First-principles data

According to DFT (PBEsol), NbMo3S7Se in P3m1 has a D(E) averaged from about 0.4 eV below to about 0.4 eV above EF of 0.188 states/eV per atom. According to optB88-vdW, CsW3Cl9 in P-3 (remark: doubtful: the average over energy may be far from the value at the Fermi level itself, and can even change the other way) has a D(E) averaged from about 0.4 eV below to about 0.4 eV above EF of 0.395 states/eV per atom. According to PBE+D3(BJ), TaMoS3Se in P-3m1 (+1.2% uniaxial strain along [11-20]) has a D(E) averaged from about 0.4 eV below to about 0.4 eV above EF of 0.332 states/eV per atom, an E_strained − E_unstrained of 1.369 meV atom⁻¹ and a uniaxial tensile stress (negative in compression) of 2.073 GPa. At the DFT (PBEsol) level, Mg2AsO5 in Pnnm (-1% uniaxial strain along [010]) (remark: doubtful) shows a D(E) averaged from about 0.4 eV below to about 0.4 eV above EF of 0.481 states/eV per atom. According to DFT (PBEsol), Ti2TaWAl8 in Imm2 has a D(E) averaged from about 0.4 eV below to about 0.4 eV above EF of 0.496 states/eV per atom. At the GFN1-xTB (tight binding) level, Si2CGe in P3m1 (+3% shear strain between [11-20] and [1-100]) shows a D(E) averaged from about 0.4 eV below to about 0.4 eV above EF of 0.114 states/eV per atom, an E_strained − E_unstrained of 2.727 meV atom⁻¹ and a σ_shear of 1.786 GPa. At the AM05 level, cobalt digermanide in Cmce shows a D(E) averaged from about 0.4 eV below to about 0.4 eV above EF of 0.414 states/eV per atom. At the DFT (PBEsol) level, ZrTi3Mo4Si8 in C2 (-2.25% uniaxial strain along [100], other dimensions held) shows a D(E) averaged from about 0.4 eV below to about 0.4 eV above EF of 0.595 states/eV per atom, an E_strained − E_unstrained of 4.953 meV atom⁻¹ and a uniaxial tensile stress (negative in compression) of -4.454 GPa. According to DFT (PBE), Ti5Sn3 in P6_3/mcm (-1.2% biaxial strain in the (0001) plane) has a D(E) averaged from about 0.4 eV below to about 0.4 eV above EF of 0.956 states/eV per atom, an E_strained − E_unstrained of 5.303 meV atom⁻¹ and an average in-plane stress (σxx + σyy)/2 (tensile > 0) of -3.479 GPa. According to WC, PtPd2 in Cmmm (remark: doubtful) has a D(E) averaged from about 0.4 eV below to about 0.4 eV above EF of 1.531 states/eV per atom. According to DFT (PBEsol), Mo6PtAl in P-4m2 (+3% uniaxial strain along [100], other dimensions held) has a D(E) averaged from about 0.4 eV below to about 0.4 eV above EF of 0.767 states/eV per atom, an E_strained − E_unstrained of 18.68 meV atom⁻¹ and a uniaxial tensile stress (negative in compression) of 12.96 GPa. According to DFT (LDA), HfZrTi2Ge4Si4 in C222 (+1.5% uniaxial strain along [010], other dimensions held) has a D(E) averaged from about 0.4 eV below to about 0.4 eV above EF of 0.382 states/eV per atom. According to DFT (PBE), ordered Ta0.75Nb0.25Co2 in R3m has a D(E) averaged from about 0.4 eV below to about 0.4 eV above EF of 1.486 states/eV per atom, a spin polarization near the Fermi level of -10.02 % and a maximum local spin moment of 0.334 μB. At the DFT (PBEsol) level, Zn7SnS4Se4 in Cmmm shows a D(E) averaged from about 0.4 eV below to about 0.4 eV above EF of 0.097 states/eV per atom. According to DFT (PBEsol), CdSi4 in Fmmm has a D(E) averaged from about 0.4 eV below to about 0.4 eV above EF of 0.318 states/eV per atom and a Γ-point frequency of the computational cell's topmost phonon branch of 441.2 cm^-1. According to DFT (PBEsol), WTi2VSe8 in Cmm2 has a D(E) averaged from about 0.4 eV below to about 0.4 eV above EF of 0.638 states/eV per atom, a spin polarization near the Fermi level of 10.13 % and a maximum local spin moment of 0.669 μB.